According to optB88-vdW, A15 IrCr3 has a density of states within about 0.4 eV of the Fermi level of 1.409 states/eV per atom.

At the DFT (PBEsol) level, Bi substituting for Mo in Mo2GaC MAX phase (P63/mmc) (1 in 16) shows a density of states within about 0.4 eV of the Fermi level of 0.595 states/eV per atom.